Calculated properties

Task: estimate the HSE06-D3(BJ)//r2SCAN+rVV10 result for the reaction O-H* + HfCp(NMe2)3 → O-Hf(C5H5)(NMe2)2* + HNMe2 (HfCp(NMe2)3 = (cyclopentadienyl)tris(dimethylamido)hafnium) at a full inhibitor layer of acetylacetone (enol) (bound by Hacac + OH* → C5H7O2* + H2O; 3.3 per nm²), less one molecule per cell, on amorphous HfO2 with 6.7 OH per nm² (1.19 nm² cell) (remark: not checked against measurements; a surface atom is drawn up, over an unknown barrier; an unconfirmed saddle; one patch of a glass that a learned potential made).
Answer: apparent barrier (transition state vs. separated reactants) 0.83 eV, energy barrier with respect to the adsorbed state 1.63 eV and change in transition-state energy on inhibition, inhibited minus uninhibited, most favourable site on each surface 2.58 eV

Task: estimate the rev-vdW-DF2//r2SCAN+rVV10 result for the etch step (*N)2SiF2 + HF(g) + NH3(g) → (*N)SiF3 + *NH + NH3(g) (HF breaking the Si-N back bond, with NH3 as the proton's relay; once the site has reacted with 1 HF; the site also has a dative bond to *NH2) on β-Si3N4(0001) (OH: 6.0 nm⁻², NH: 6.0 nm⁻²) (computational cell spanning 1.50 nm² in the surface plane) (remark: r2SCAN+rVV10 missed its lab check on barriers; a higher saddle may lie on the way; a lower path may exist; the saddle covers only a later part of the step; the surface is metastable, as it has a lower form).
Answer: E(TS) − E(separated reactants) -0.05 eV

Task: estimate the rev-vdW-DF2//r2SCAN+rVV10 result for the reaction [C6H15O3Si]* + Ru(PhEt)(Et-chd) → [C6H15O3Si]Ru(PhEt)* + Et-chd (Ru(PhEt)(Et-chd) = (1-ethyl-1,4-cyclohexadiene)(ethylbenzene)ruthenium) at a full inhibitor layer of trimethoxy(propyl)silane (bound by Si(nPr)(OMe)3 → SiC6H15O3* + ½ H2; 1.9 per nm²), less one molecule per cell, on bare Ru(0001) (1.57 nm² cell) (remark: not checked against measurements; from a constrained structure, not a true saddle; the constraint may raise the top).
Answer: apparent barrier (transition state vs. separated reactants) 2.29 eV and energy barrier with respect to the adsorbed state 3.73 eV

Task: estimate the rev-vdW-DF2//r2SCAN+rVV10 result for the reaction Mo(MeCp)(CO)2(NO) → O* + C8H7MoNO2* (Mo(MeCp)(CO)2(NO) = dicarbonyl(methylcyclopentadienyl)(nitrosyl)molybdenum) at a full inhibitor layer of acetic acid (bound by AcOH → C2H3O2* + ½ H2; 7.4 per nm²), less one molecule per cell, on clean W(110) surface (cell footprint 1.48 nm²) (remark: not checked against measurements).
Answer: apparent barrier (transition state vs. separated reactants) 1.43 eV and energy barrier with respect to the adsorbed state 1.85 eV